compound; symmetry; theory; electronic density of states near the Fermi level (within about 0.4 eV) [states/eV per atom]
V3AsN; Cmcm, orthorhombic; PBEsol; 0.914